DFT results

In2Ga5P7 (R3m), (0001) biaxial strain, ε_∥ = +1.5%, ε_⊥ = 0 by PBE => calculated direct band gap 0.657 eV
Pd2CuIn (P3m1) by PET-MAD-S 1.6 (machine-learned potential) => average volume per atom 16.2 A^3/atom
Ge3SiC2 (P3m1) by r²SCAN+rVV10 => lattice parameter along the a axis 3.045 Å, unit cell dimension c 11.45 Å, ρ_calc 4.876 g/cc, avg. NN distance r_NN 1.976 Å
BaLiTeF (P4/nmm) by PBEsol => average volume per atom 24.0 A^3/atom
MnFe2 (P-3m1), (0001) in-plane biaxial strain of -2% by PBEsol => average volume per atom 10.4 A^3/atom
Fe2CoNi (P4/mmm) by LDA (remark: doubtful: it includes the strain energy of another functional's geometry) => formation enthalpy 0.15 eV per atom
SiGeC4As8 (P-43m) by PET-OMAD-S (machine-learned potential) => average volume per atom 69.9 A^3/atom
chromium monoxide (P42/mmc), (001) in-plane biaxial strain of +0.8% by r2SCAN => lattice strain perpendicular to the (001) planes -0.586 %
vanadium(IV) selenide, two-dimensional crystal, cell parameters taken from MoSe2 by PBEsol => largest atomic spin magnetic moment 0.905 μ_B
HfO2 (P42/mnm), on the lattice of WO2 by PBEsol => avg. NN distance r_NN 1.988 Å, mean distance d_avg of the 6 nearest atoms from the Hf site 2.002 Å
La2Y2Lu2O9 (P3m1), -1.2% uniaxial deformation along [0001] by r2SCAN (remark: doubtful) => m_h* (harmonic average over directions) 4.947 m_0
Ga2NP (P3m1) by PBEsol => density of states N(E) averaged over approximately E_F ± 0.2 eV 0.083 states/eV per atom
YInSc2Al2N6 (C2), +1.6% uniaxial deformation along [010] by PBE => average volume per atom 11.5 A^3/atom
ferroelectric sodium nitrite, -0.8% uniaxial deformation along [010] by PBEsol => m_e* 2.80 m_0
PbPtCo2O4 (P2/m) by PET-MAD-S 1.6 (machine-learned potential) => average volume per atom 11.4 A^3/atom
InGa2Sb3 (P3m1), under 1.5 GPa pressure by PBE => average volume per atom 31.0 A^3/atom
rock-salt sodium bromide (Fm-3m) by PBE0 => calculated direct band gap 6.029 eV; vs experiment: band gap 7.5 eV (NaCl structure)
L12 Ni3Ge by LDA => average Fermi velocity 1.681 10⁵ m/s
bismuth trisulfide, two-dimensional crystal, +3% uniaxial strain along the shortest lattice vector by GLLB-SC => calculated bandgap energy 1.99 eV
W2S3Se, two-dimensional crystal, biaxial in-plane strain ε = +2% by Stillinger-Weber (force field) => strain energy per atom 10.71 meV atom⁻¹, average in-plane stress σ_2D (+ tensile, − compressive) 2.821 N/m
Ga6PAs2Sb3 (Pm), +1.5% uniaxial deformation along [001] by PET-MAD-S 1.6 (machine-learned potential) => strain energy per atom 1.710 meV atom⁻¹, uniaxial tensile stress (negative in compression) 1.432 GPa
wurtzite gallium(III) arsenide, (10-10) in-plane biaxial strain of -2% by Tersoff (force field) => frequency of the lowest Γ-point optical mode (negative values denote imaginary frequencies) 97.66 cm-1
SrPbSiGeO6 (Pmmm), (001) in-plane biaxial strain of +3% by PET-OMAD-S (machine-learned potential) => average volume per atom 11.0 A^3/atom
B3PAsSb (P3m1) by PBE => C13 34.33 GPa, C33 308.7 GPa, C44 102.8 GPa, polycrystalline Poisson's ratio ν (Hill average) 0.146, empirically estimated Vickers hardness 17.03 GPa, longitudinal wave velocity of the polycrystalline aggregate 7.468 km/s